formula  symmetry  case  method  result
LaRhNiGa2  I-4m2  on the lattice of SrRhNiGa2  r²SCAN  bulk resistivity at room temperature 42.9 μΩ cm
Sr2TiSnO6  I4/m  -  PBEsol+SOC  calculated Eg 3.08 eV